Computed values

crystal & space group & system & method & remark & result \\
\hline
β-Ga$_2$O$_3$(010) prehydroxylated to 5.8 terminal and 5.8 bridging OH per nm² and then modified by exchanging 0.7 OH per nm² for Cl & - & cell area 1.37 nm² & r2SCAN+rVV10 & - & mean net atomic charge (Bader) of added Cl with 1 Ga neighbors -0.65 e; average Cl–Ga bond length of added Cl bonded to 1 Ga 2.241 Å \\
Zr$_2$Al$_2$O$_7$ (amorphous) & - & one H2O molecule & r2SCAN+rVV10 & not checked against measurements; a learned potential made the glass; for the intact gas, which may also react with the glass & solution energy E$_{sol}$ at the lowest-energy site (gas-phase reference, negative = bound, median over 5 simulation cells) -0.69 eV; ΔE$_{sol}$ with ZPE (most stable site, relative to the free gas, < 0 if bound, median of 5 cells) -0.56 eV \\
gas-phase dissociation PdCp(NH2)⁻ (rearranged) → Pd(NH2)⁻ + Cp & - & - & ωB97M-V//ωB97X-D3(BJ) & not checked against measurements & dissociation energy D_0 2.73 eV \\
bare (100) face of TiN vs. amorphous Al$_2$O$_3$ with 7.2 OH per nm² & - & initial uptake of MoO2Cl2 after the inhibitor 1,2,4-triazole (100 Pa; a layer with a one-molecule gap in each cell wherever it stays), precursor partial pressure 10 Pa & transition-state theory on optB88-vdW//r2SCAN+rVV10 (no better than guessing on published processes) & r2SCAN+rVV10 missed its lab check on sticking probabilities; first steps on ideal surfaces, not a film's selectivity; one patch of a glass that a learned potential made; the limits are for a further step that takes 1 s or no time; the slab has a lower form; this approach missed its lab check on selectivity & lower limit of log10(uptake rate on TiN(100) / uptake rate on Al$_2$O$_3$) at 250 °C -2.1; upper limit of the base-10 logarithm of the uptake rate on TiN(100) relative to Al$_2$O$_3$ at 250 °C 0.0 \\
polar o-phase (Pca21) HfO$_2$ (101) film with 4 layers of metal ions and vacuum on both sides & - & P$_s$ along c, 1×2 surface mesh, O²⁻ added to and removed from the positive and negative faces respectively, 1 each per 73 Å² cell & r2SCAN+rVV10 & not checked against measurements; it may have no barrier to the lower form; only metastable & effective CN in cation plane 1, counted from the surface toward which the polarization points 4.8; effective CN in cation plane 2, counted from the surface toward which the polarization points 6.4; effective CN in cation plane 3, counted from the surface toward which the polarization points 6.4; effective CN in cation plane 4, counted from the surface toward which the polarization points 4.9 \\
gaseous RuF3(NH2) & - & name: amidotrifluororuthenium & ωB97M-V//ωB97X-D3(BJ) & a ground state's spin is unsure; spin-contaminated & N 2p contribution to the orbital from which the electron is removed in vertical ionisation 89 %; Ru 4d contribution to the orbital from which the electron is removed in vertical ionisation 9 %; r$_{rms}$ (ionized orbital, vertical ionization) 1.2 Å \\
low quartz (SiO$_2$) & - & hafnium-vacancy pair (Hf$_{Si}$–Vac$_{O}$), charge +1, spin 1/2, about C1 symmetry, nucleus: O with 1 Si at 1.63 Å and 1 Hf at 1.88 Å, 4.57 Å from the atom with the most spin & r2SCAN on HSE06 geometries & this charge is never the stable one & ¹⁷O nuclear quadrupole coupling e²Qq/h -2.66 MHz; local spin population from Voronoi analysis 0.016 electrons \\
wurtzite GaN & P6$_3$mc & nitrogen self-interstitial, charge 0, spin 1/2, about Cs symmetry, nucleus: Ga with 4 N at 1.92 to 1.95 Å, 4.56 Å from the atom with the most spin, mean of 2 alike & HSE06 & the isotropic part lacks core polarization & ⁶⁹Ga principal hyperfine coupling constant (smallest in magnitude) 6.95 MHz; ⁶⁹Ga A-tensor eigenvalue of intermediate magnitude 6.99 MHz; largest-magnitude principal value of the ⁶⁹Ga hyperfine tensor 10.2 MHz \\